Calculated properties

AlIr in Pm-3m, Ni_Al at the (110) APB, R = 1/2[1-11], after in-plane sliding away from the ideal structure
functional: RPBE on r2SCAN geometries
remark: not checked against measurements; the reference site may not be converged; this method finds another magnetic state
segregation energy (on the site nearest the fault plane, negative if bound): 0.498 eV
segregation energy (on the lowest site near the fault, negative if bound): 0.313 eV

diamond cubic Si, niobium at a substitutional site, q = -1, S = 2/2, without phonon–carrier scattering, n_def = 1×10²⁰ cm⁻³
functional: HSE06 (partly with r2SCAN force constants) + T-matrix and Boltzmann transport
remark: the same calculation in r2SCAN missed its lab check on dopants that give free carriers; leaves out scattering by the defect's spin or reorientation; from a small supercell, whose images affect the defect strongly
lattice thermal conductivity at 200 K: 99.3 W/(m K)
lattice thermal conductivity at 400 K: 56.7 W/(m K)
lattice thermal conductivity at 600 K: 41.0 W/(m K)

single carbon adatom on bare TiN(111) ending in Ti
functional: rev-vdW-DF2
remark: the same calculation in r2SCAN+rVV10 missed its lab check on barriers; the program warned about an electronic state
hopping diffusion barrier in the easiest direction: 0.996 eV

AlRh in Pm-3m, random distribution of Cu on the Al sublattice, c = 6.1/100 per lattice site, or 12% relative to Al sites only
functional: PBEsol
density of states at the Fermi level: 0.21 states/(eV atom)

wurtzite GaN, arsenic on the nitrogen site, charge +1, spin 1/2, about C1 symmetry, nucleus: N with 4 Ga at 1.91 to 1.97 Å, 3.23 Å from the atom with the most spin
functional: PBEsol on HSE06 geometries
isotropic ¹⁴N hyperfine coupling a: 5.16 MHz
axial ¹⁴N hyperfine coupling b (A∥ = a + 2b): 4.24 MHz
quadrupole coupling eQVzz/h of ¹⁴N: -0.35 MHz
net spin on the atom (in its Voronoi cell): 0.082 electrons

zincblende ZnSe in F-43m, carbon on the zinc site
functional: r2SCAN
remark: this charge state isn't settled
distance from the C atom to its nearest neighbour, Se (charge +1): 2.00 Å
displacement of the C atom from the lattice site (charge +1): 0.38 Å
distance from the C atom to its nearest neighbour, Se (charge -1): 1.92 Å
displacement of the C atom from the lattice site (charge -1): 1.75 Å
distance from the C atom to its nearest neighbour, Se (charge -3): 1.88 Å
displacement of the C atom from the lattice site (charge -3): 2.76 Å

non-crystalline In–Ga–Zn oxide with [In]:[Ga]:[Zn] = 3:1:2, In atom (neighbours O at 2.05, 2.13 and 2.18 Å; nearest metal Zn at 2.91 Å; 1.82 Å from the defect) with the most spin in its sphere at an O vacancy (charge +1; the missing O was bonded to 1 In, 2 Ga and 1 Zn; nearest metals In at 1.8 Å, Ga at 2.1 Å, Zn at 2.1 Å, Ga at 2.2 Å and In at 3.8 Å)
functional: LAK on r2SCAN geometries
remark: a learned potential made the glass; it may ionize in a larger cell; this form is never the stable one in HSE06
net s spin on the atom (in its PAW sphere): 0.192 electrons
net p spin on the atom (in its PAW sphere): 0.100 electrons
net d spin on the atom (in its PAW sphere): -0.011 electrons

monoclinic ZrO2, calcium on the zirconium site, total magnetic moment 0 μB for q = 0 and 1 μB for q = -1
functional: HISS
remark: one charge is never the lowest (negative U); the carrier changes its orbital on the way; one vibration describes it poorly; the host also self-traps holes; from an extrapolated curve; such barriers missed their lab check, and real ones can be far lower
Marcus capture barrier (hole capture at charge -1): 0.20 eV

silanol-terminated SiO2 (α-cristobalite, (101) face) with 4.9 single ≡Si–OH sites per nm², O atom (in Cl3H3HfO4Ta; bonded to H and Ta; donating an H bond to O) of the adsorbed product of the step Ta-O-H* + HfCl4 → Ta-O-HfCl3* + HCl (earlier: TaCl5 binds at O-H and loses Cl as HCl, then H2O replaces the grafted group's Cl with OH, releasing HCl (four times)), surface coverage 0.61 nm⁻²
functional: r2SCAN on r2SCAN+rVV10 geometries
remark: the product may have lower forms
Bader charge of O (ground state): -1.29 e
Bader charge of O (with the core hole, counting its charge): -0.80 e
adsorbate's gain of Bader electrons with the core hole (which overstates the charge transfer): 0.15

gaseous AlMe2(OSiMe3), name: dimethyl(trimethylsiloxo)aluminium
functional: ωB97M-V//ωB97X-D3(BJ)
remark: the ion is at best metastable
Al 3p share of the extra electron's orbital in the relaxed anion: 47 %
Al 3s share of the extra electron's orbital in the relaxed anion: 18 %
H 1s share of the extra electron's orbital in the relaxed anion: 6 %
C 2p share of the extra electron's orbital in the relaxed anion: 5 %
C 2s share of the extra electron's orbital in the relaxed anion: 4 %
share of the extra electron's orbital in the relaxed anion that lies outside the free atoms' occupied shells: 15 %

NH3 adsorbed on Ir(111) precovered with 7.8 NH per nm², 1.03 nm² cell
functional: RPBE//rev-vdW-DF2
remark: the same calculation in rev-vdW-DF2 missed its lab check on clean surfaces
adsorption energy (negative if bound): 0.13 eV
change in adsorption energy from the clean surface (positive if weaker): 0.86 eV

zincblende GaAs, antisite arsenic on the gallium sublattice, charge +1, spin 1/2, about Td symmetry, nucleus: Ga with 4 As at 2.44 to 2.47 Å, 2.47 Å from the atom with the most spin, mean of 12 alike
functional: HSE06
remark: the isotropic part lacks core polarization
isotropic ⁶⁹Ga hyperfine coupling a: -12.4 MHz
axial ⁶⁹Ga hyperfine coupling b (A∥ = a + 2b): 0.66 MHz

amorphous HfO2 with 6.7 OH per nm², reaction HfCpCl3 → Hf(C5H5)Cl2* + Cl* (HfCpCl3 = trichloro(cyclopentadienyl)hafnium), 1.19 nm² cell, gas at 10 Pa
functional: transition-state theory on ωB97M-V//r2SCAN+rVV10
remark: r2SCAN+rVV10 missed its lab check on sticking probabilities; one patch of a glass that a learned potential made
log10 of the rate constant of the reaction from the adsorbed state in s⁻¹ (250 °C): 5.7

cubic rocksalt (B1) AlN with beryllium and hafnium substituting 4.17% and 4.17% of the cations, respectively, stress-free, Al44Be2Hf2N48 SQS supercell, one configuration
functional: r2SCAN+rVV10
remark: the same calculation in HSE06 missed its lab check
theoretical band gap (counting any defect levels): 3.6 eV

amorphous In-Ga-Zn oxide (In:Ga:Zn = 5:1:6), mean spectrum of 8 random O atoms, defect-free, quenched sample 1, 1 eV broadening, energy scale calibrated to ZnO's measured peak
functional: r2SCAN with half a core hole
remark: such values missed their lab check; a learned potential made the glass
onset of the O K-edge absorption (where the cross-section reaches 0.25 Mb): 531.66 eV
centroid of the O K-edge absorption (over 528 to 548 eV): 538.62 eV
peak energy of the O K-edge absorption (1st of 2 peaks): 534.3 eV
peak energy of the O K-edge absorption (2nd of 2 peaks): 538.0 eV

first transition state in the aqueous cleavage of the Si-Si bond of Si(NH2)3-SiH3 (a cluster model of silicon-rich nitride) by HF, 3 further explicit waters, etchant at 1 mol/L, associative path; at this point: Si-O forms
functional: B3LYP-D4/C-PCM
Si-Si distance (bond to the leaving group): 2.337 Å
magnitude of the imaginary frequency: 67 cm-1
Si-O distance (forming bond): 2.503 Å
angle between the forming bond and the bond to the leaving group: 78 degrees

amorphous Al2O3 surface at a coverage of 7.2 F atoms per nm², C atom (bonded to 3 H and In; one of 2 alike) of intact adsorbed InMe3, surface coverage 0.90 nm⁻²
functional: r2SCAN ΔSCF on r2SCAN+rVV10 geometries
remark: not checked against measurements; one small patch, and a learned potential made the glass; the surface is metastable, as it has a lower form; at best metastable, as a reacted form is lower; a bond of the surface opens
core-level C 1s binding-energy shift (relative to C bonded to 3 H and In in gaseous InMe3): 1.31 eV
initial-state part of the C 1s shift (relative to C bonded to 3 H and In in gaseous InMe3): 1.96 eV
final-state (screening) part of the C 1s shift (relative to C bonded to 3 H and In in gaseous InMe3): -0.65 eV

gas-phase reaction IrH(PF3)4 + NH3 → Ir(NH2)(PF3)4 + H2
functional: PBE0-D3(BJ)
remark: not checked against measurements; a species has a lower, rearranged form
reaction enthalpy at 298 K: 132.5 kJ/mol
reaction entropy at 298 K and 1 bar: -26 J/(mol K)

isolated neutral He–Zr atom pair, vs. E_cm, classical scattering on the repulsive part of V(r), lowest state found
functional: scalar-relativistic Hartree-Fock
remark: not checked against measurements
momentum-transfer cross section (at 100 eV): 1.67 Å²
momentum-transfer cross section (at 300 eV): 0.819 Å²
momentum-transfer cross section (at 1000 eV): 0.315 Å²
momentum-transfer cross section (at 3000 eV): 0.108 Å²

scission of the Si-N bond of Si(NH2)3-NHSiH3 (a Si3N4 model cluster) by NH2O⁻ in aqueous solution, extra explicit waters: 3, etchant: 1 M, mechanism: associative
functional: LC-ωPBE-D3(BJ)/SMD//B3LYP-D4
remark: this method missed its lab check; ωB97M-V's Si-N barriers are far below those from measured etch rates
Gibbs energy barrier at 25 °C (largest rise from the reactants or any minimum reached first): 62.9 kJ/mol
log10 of the Eyring rate per bond in s⁻¹ (25 °C, 1 mol/L of etchant): 1.8

glassy HfSiO4, reaction Hf-O + H2 → Hf-H + H-O of one molecule with one Hf-O bond, avg. over 3 typical bond sites
functional: rev-vdW-DF2 on r2SCAN+rVV10 geometries
remark: the same calculation in r2SCAN+rVV10 missed its lab check on reaction energies; a learned potential made the glass; the search is unsure in glasses with a metal; at some sites the attacked bond doesn't fully break
reaction energy (from the free gas and the empty glass, negative if favourable): 1.40 eV

a single Ir adatom on Ru(0001), with a full layer of H in fcc hollows
functional: RPBE
remark: the same calculation in r2SCAN+rVV10 missed its lab check on barriers; the adatom is metastable, as it's lower once it enters or rearranges the surface; it may sink or react before it hops
hopping diffusion barrier in the easiest direction: 1.103 eV

bare Cu(111) surface, reaction RuO4 → RuO3* + O* at a full inhibitor layer of benzenethiol (bound by PhSH → C6H5S* + ½ H2; 5.4 per nm²), less one molecule per cell,, surface cell area 1.48 nm²
functional: r2SCAN+rVV10
remark: not checked against measurements; from a constrained structure, not a true saddle; the inhibitors move aside, over an unknown barrier; the top may be a constrained point on the way into the layer
transition-state energy (relative to the separated reactants): -0.11 eV
shift of the transition-state energy by the inhibitor (inhibited less uninhibited surface, each at its best site): 2.70 eV

gas-phase conversion of TiI4 to TiClI3 via protonolysis by HCl with release of HI
functional: r2SCAN-D4//ωB97X-D3(BJ)
remark: the same calculation in ωB97M-V missed its lab check on activation energies
activation enthalpy at 298 K (from separated reactants, singlet path): 41.9 kJ/mol